hybrid DFT (HSE06) run on CoCu3In6(11-20) surface [P3m1], film 4.5 angstroms in thickness (remark: doubtful: it includes the strain energy of another functional's geometry) finished: surface energy γ = 0.78 J/m^2
PET-OMat-S (machine-learned potential) run on YSc3Ni4(10-10) surface [R-3m], film 5.1 angstroms in thickness finished: surface energy γ = 1.25 J/m^2
DFT-PBEsol run on FeCo4Ni2 [R3m], (11-20) surface, 4.9 Å film finished: surface energy γ = 2.81 J/m^2
DFT-PBEsol run on Li4SrBi2 [R-3m], (11-20) surface, 11.9 Å film finished: surface energy γ = 0.66 J/m^2
r2SCAN+SOC run on TaRh2Al [P4/mmm], (110) surface, 8.1 Å film finished: surface energy γ = 2.57 J/m^2
hybrid DFT (HSE06) run on ordered LaCuGe0.5Sn0.5(11-20) surface [P-6m2], film 4.4 angstroms in thickness (remark: doubtful: it includes the strain energy of another functional's geometry) finished: surface energy γ = 1.08 J/m^2
hybrid DFT (HSE06) run on Ca2Rh [I4/mcm], (100) surface, 10.4 Å film (remark: doubtful: it includes the strain energy of another functional's geometry) finished: surface energy γ = 0.48 J/m^2
DFT (r2SCAN) run on La3Ni(100) surface [Pnma], film 3.5 angstroms in thickness finished: surface energy γ = 1.02 J/m^2
PET-OMAD-S (machine-learned potential) run on BaSiSe3(001) surface [C2/m], film 5.3 angstroms in thickness finished: surface energy γ = 0.11 J/m^2
HISS run on Ta2RuNiSi2(11-20) surface [R3m], film 10.2 angstroms in thickness (remark: doubtful: it includes the strain energy of another functional's geometry) finished: surface energy γ = 2.82 J/m^2
DFT-PBEsol run on Ta2NbRu3 [P4/mmm], (110) surface, 6.4 Å film finished: surface energy γ = 2.59 J/m^2
DFT-PBEsol run on InAu2Sb(11-20) surface [P-6m2], film 6.5 angstroms in thickness finished: surface energy γ = 0.77 J/m^2
hybrid DFT (HSE06) run on LiO2(001) surface [Pa-3], film 12.0 angstroms in thickness (remark: doubtful: it includes the strain energy of another functional's geometry) finished: surface energy γ = -1.40 J/m^2
vdW-DF2 run on PbSnTe2(11-20) surface [R3m], film 6.6 angstroms in thickness (remark: doubtful: it includes the strain energy of another functional's geometry) finished: surface energy γ = 0.30 J/m^2
hybrid DFT (HSE06) run on wolframite-type FeWO4(001) surface, film 4.9 angstroms in thickness (remark: doubtful: it includes the strain energy of another functional's geometry) finished: surface energy γ = 0.65 J/m^2
MACE-MPA-0 (machine-learned potential) run on BaLaZn2Si2(11-20) surface [P-3m1], film 8.5 angstroms in thickness finished: surface energy γ = 0.91 J/m^2
DFT-PBEsol run on Zr3Au3Cu2(10-10) surface [P-62m], film 11.9 angstroms in thickness finished: surface energy γ = 1.85 J/m^2
optB88-vdW run on Sc6PtSe2 [P-62m], (10-10) surface, 12.9 Å film (remark: doubtful: it includes the strain energy of another functional's geometry) finished: surface energy γ = 0.85 J/m^2
DFT (r2SCAN) run on ordered Mg0.25Zn0.75Se0.75Te0.25(11-20) surface [R3m], film 8.2 angstroms in thickness finished: surface energy γ = 0.38 J/m^2
PET-OMat-S (machine-learned potential) run on V4CrCo(110) surface [P4/mmm], film 6.1 angstroms in thickness finished: surface energy γ = 2.68 J/m^2
PET-OMAD-S (machine-learned potential) run on B2 ScPt(110) surface [Pm-3m], film 11.5 angstroms in thickness finished: surface energy γ = 1.23 J/m^2
HSE12 run on CaZnGa3(100) surface [I-4m2], film 8.3 angstroms in thickness (remark: doubtful: it includes the strain energy of another functional's geometry) finished: surface energy γ = 0.94 J/m^2
r2SCAN+D3(BJ)+SOC run on Hf2NbAg(110) surface [P4/mmm], film 7.1 angstroms in thickness (remark: doubtful: it includes the strain energy of another functional's geometry) finished: surface energy γ = 2.26 J/m^2
MACE-MPA-0 (machine-learned potential) run on WCo5 [P-62m], (10-10) surface, 7.5 Å film finished: surface energy γ = 2.92 J/m^2
hybrid DFT (HSE06) run on KPtO6I(11-20) surface [P312], film 10.4 angstroms in thickness finished: surface energy γ = 1.17 J/m^2
DFT-PBEsol run on Ta2NbIn2Se6(10-11) surface [R32], film 10.1 angstroms in thickness finished: surface energy γ = 1.01 J/m^2
DFT (LDA) run on ZrIrPdAl(110) surface [F-43m], film 6.7 angstroms in thickness (remark: doubtful: it includes the strain energy of another functional's geometry) finished: surface energy γ = 1.79 J/m^2
r2SCAN+rVV10 run on BaMnPF(100) surface [P4/nmm], film 5.9 angstroms in thickness finished: surface energy γ = 0.97 J/m^2
GAM run on U2Co2Al(100) surface [P4/mbm], film 7.0 angstroms in thickness (remark: doubtful: it includes the strain energy of another functional's geometry) finished: surface energy γ = 1.93 J/m^2
DFT (r2SCAN) run on Rh8Co(001) surface [I4/mmm], film 5.6 angstroms in thickness (remark: not the ground state; doubtful: it includes the strain energy of another functional's geometry) finished: surface energy γ = 2.47 J/m^2
PET-OMat-S (machine-learned potential) run on LaIn3Bi2(001) surface [C2/c], film 4.6 angstroms in thickness finished: surface energy γ = 0.42 J/m^2
DFT (r2SCAN) run on Ti3Ir2In3(10-10) surface [P-62m], film 12.6 angstroms in thickness finished: surface energy γ = 1.86 J/m^2